Calculated properties

We ran DFT (PBEsol) on the BaAs2Te2Se6 (110) surface in P-1, triclinic (4.3 Å thin film) and found that its electron affinity (EA) is 3.7 eV.

When GaInAl2P3Sb in Amm2, orthorhombic is calculated with vdW-DF3-opt1, the V/N is 24 Å³ per atom.